formula & space group & case & theory & remark & result \\
\hline
Ni$_{2}$ZrGe$_{2}$ & I4/mmm & (100) face, 7.6 Å thick & HSE12s & - & density of states within about 0.2 eV of the Fermi level 0.611 states/eV per atom \\
TaPd$_{5}$Al & P4/mmm & neutral He$_\text{i}$ center, 28-atom host supercell & r2SCAN & - & density of states within about 0.4 eV of the Fermi level 0.446 states/eV per atom \\
full-Heusler HfNi$_{2}$Sn & Fm$\bar{3}$m & W$_\text{Hf}$ center, 1 out of 8 & MS-B86bl & doubtful: it includes the strain energy of another functional's geometry & substitution energy 2.67 eV \\
CaMg$_{5}$Pt$_{6}$ & Cmmm & - & PBEsol & - & density of states within about 0.4 eV of the Fermi level 0.242 states/eV per atom \\
Nb$_{2}$C & Pnma & Ti$_\text{Nb}$ center (site 2 of 2), 1 out of 16 & HSE06 & - & density of states within about 0.4 eV of the Fermi level 0.319 states/eV per atom \\
Cr$_{2}$FeGaN & P4/mmm & neutral Ga$_\text{Cr}$ center, 30-atom cell, μ$_{i}$ = μ$_{i}$(pure element) & SevenNet-0 (machine-learned potential) & - & formation energy 0.77 eV \\
BaAl$_{2}$Te$_{4}$ & P4/nbm & - & N12 & doubtful: it includes the strain energy of another functional's geometry & formation energy -0.79 eV per atom \\
Au$_{7}$Ag$_{5}$ & C2/m & - & r2SCAN & - & density of states within about 0.4 eV of the Fermi level 0.252 states/eV per atom \\
Ga$_{3}$Al$_{4}$P$_{6}$Sb & R3m & neutral V$_\text{P}$ center (site 2 of 6), 42-atom host supercell & PBEsol & - & density of states within about 0.4 eV of the Fermi level 0.087 states/eV per atom \\
BaNiSiGe & Pm & - & N12 & doubtful: it includes the strain energy of another functional's geometry & energy of mixing from BaNiGe2 and BaNiSi2 in the Cmcm structure 8.472 meV/atom \\
chalcopyrite CuAlS$_{2}$ & - & Fe$_\text{Al}$ center, 1 out of 8 & DD-RSH-CAM & - & computed gap between filled and empty levels 2.741 eV; net spin moment of the cell 5 μB; largest spin moment on one atom 4.175 μB \\
MAX-phase Ti$_{2}$GaN & - & Hf$_\text{Ti}$ center, 1 out of 16 & PBEsol & - & substitution energy 0.45 eV \\
Li4Mg2Sn2SeS7 & P1 & - & r2SCAN & - & formation energy -1.22 eV per atom \\
TiGeO$_{4}$ & - & (100) surface slab, ~9 Å thick, indexed on the ordered crystal's axes & TM & - & electron affinity 4.34 eV \\
Pd$_{7}$Cu$_{4}$Ga & P$\bar{3}$m1 & - & HSE12 & - & density of states within about 0.4 eV of the Fermi level 0.246 states/eV per atom \\
CoNi2Cu5 & R3m & (11-20) surface, 5.0 Å film & r2SCAN & - & surface energy 2.11 J/m² \\